Compound & Space group & System & Theory & Remark & Result \\
\hline
W₄MoSi₁₀ & Fmmm & Re atom occupying a W lattice site (site 1 of 2), substituted fraction x = 1/12 & DFT (r2SCAN) & doubtful: it includes the strain energy of another functional's geometry & ΔE_sub 0.09 eV \\
SrGa₂Al₂ & C2/m & (010) face, slab thickness = 4.4 Å & DFT-PBE & - & work function 3.96 eV \\
SrMgSe₂ & R3̄m & neutral Se vacancy, biaxially strained by -1.5% in the (0001) plane ({111} in cubic notation), cell of 28 atoms, elemental reference states & PET-OMat-S (machine-learned potential) & - & defect formation energy 4.28 eV \\
Bi3Se4 & R-3m & sheet, 1 layer & PBE+D3(BJ) & - & cleavage energy Ecl 0.39 J/m² \\
GaB₅As₆ & Cm & Si atom occupying an As lattice site (site 5 of 6), substituted fraction x = 1/18 & DFT (r2SCAN) & - & ΔE_sub 0.34 eV \\
Mg₂ZnO₃ & Immm & Ga atom occupying a Zn lattice site, substituted fraction x = 1/5 & PET-OMat-S (machine-learned potential) & - & ΔE_sub 1.31 eV \\
Cd3Hg3Se2STe3 & Cm & - & Stillinger-Weber (force field) & - & aggregate shear-wave velocity VS 1.703 km/s; elastic-constant Debye temperature TD 182.1 K \\
Ge6As5P & - & sheet & DFT-PBE & doubtful & E_vac − E_CBM 3.80 eV \\
B₂NP & R3m & - & PET-OMat-S (machine-learned potential) & - & Hill shear modulus 186.5 GPa; E_VRH 434.5 GPa; elastic constant C11 431.1 GPa; elastic constant C12 83.31 GPa; elastic constant C13 87.01 GPa; elastic constant C33 587.6 GPa \\
TiRuGe & P4/nmm & (001) surface, 6.1 Å film & DFT-PBE & doubtful & near-Fermi-level density of states (DOS, window half-width ≈ 0.2 eV) 0.245 states/eV per atom \\
bcc molybdenum & - & (110) face, slab thickness = 17.9 Å & PW91 & - & near-Fermi-level density of states (DOS, window half-width ≈ 0.2 eV) 0.786 states/eV per atom \\
PtCu & R3̄m & (101̄1) face, slab thickness = 4.6 Å & SevenNet-0 (machine-learned potential) & - & E_surf 1.52 J/m² \\
Ti₂CN & Pmmn & (100) face, slab thickness = 4.5 Å & optB88-vdW & doubtful: it includes the strain energy of another functional's geometry & E_surf 3.62 J/m² \\
B₃NP₂ & Imm2 & (100) face, slab thickness = 6.0 Å & hybrid DFT (HSE06) & - & calculated lowest direct bandgap 2.272 eV \\
YSc5N6 & C2/m & neutral N vacancy (next to 5 Sc and 1 Y), 36-atom cell & DFT (r2SCAN) & - & average outward displacement of the defect's nearest neighbors 0.080 angstrom; maximum atomic displacement in the host lattice 0.101 angstrom \\
Mg₂SeS & Cm & - & DFT (LDA) & - & V/N 24.1 Å³ per atom \\
Pb₃Se₂Te & I4/mmm & (110) face, slab thickness = 12.5 Å & DFT-PBE & - & E_vac − E_CBM 3.62 eV \\
CdHgAsI & R3m & neutral I-on-Hg antisite defect, 28-atom supercell, elemental reference states & MACE-MPA-0 (machine-learned potential) & - & defect formation energy -0.37 eV \\
SnSiC₂ & P6₃mc & - & PBE0 & - & calculated widest gap in the density of states around EF 3.222 eV; calculated energy gap between occupied and unoccupied states 3.222 eV \\
In4Se3S & - & Cd substituting for In (site 4 of 4) in a sheet, 6.25% Cd & DFT (r2SCAN) & doubtful & ionization potential (IP) 6.18 eV \\
TiNiSi₂ & Pmn2₁ & - & DFT (LDA) & - & near-Fermi-level density of states (DOS, window half-width ≈ 0.2 eV) 0.347 states/eV per atom \\
Hf3Ru3BiAsP & P-6 & - & DFT-PBEsol & - & heat of formation -0.67 eV atom⁻¹ \\
Ag₂PbHfSe₄ & C2 & - & HSE06@PBE & - & calculated energy band gap 2.22 eV \\
NbWSe3Te & P3m1 & Bi substituting for Nb, 1 in 4 & vdW-DF-cx & - & near-Fermi-level density of states (DOS, window half-width ≈ 0.4 eV) 0.420 states/eV per atom \\
Al2GeSiO7 & Cm & (010) surface, 11.8 Å film & SCAN & - & calculated lowest direct bandgap 3.665 eV \\
Co₃Cu₂ & Immm & (001) face, slab thickness = 19.0 Å & vdW-DF-cx & - & near-Fermi-level density of states (DOS, window half-width ≈ 0.2 eV) 1.052 states/eV per atom; spin polarisation of the electronic states near the Fermi level -67.30 %; highest spin magnetic moment among all atomic sites 1.605 μB \\
4H-Ge & P63/mmc & (10-10) surface, 6.9 Å film, hydrogen-capped & r²SCAN+D3(BJ) & - & ionization potential (IP) 4.63 eV \\
HfTiO₄ (hafnium titanate) & P2₁2₁2 & (010) face, slab thickness = 5.1 Å & hybrid DFT (HSE06) & - & ionization potential (IP) 7.75 eV \\
InAl₃O₆ & R3 & neutral In vacancy, 40-atom supercell, elemental reference states & SevenNet-0 (machine-learned potential) & - & defect formation energy 6.67 eV \\
Ba4I5Cl3 & Pm & - & DFT-PBEsol & - & me* 0.66 mₑ \\
TaN (tantalum mononitride) & P6̄m2 & Nb atom occupying a Ta lattice site, doped at 1 in 18, biaxially strained by -2.4% in the (0001) plane & DFT-PBEsol & - & ΔE_sub 0.00 eV \\
Cd₂HF₃ & Pn3̄m & - & DFT (r2SCAN) & - & ρ_calc 6.123 g/cc; mean nearest-neighbor separation 2.318 angstrom; lattice parameter a 5.353 angstrom; average distance from F to its 4 nearest neighbors 2.318 angstrom; average distance from H to its 4 nearest neighbors 2.318 angstrom \\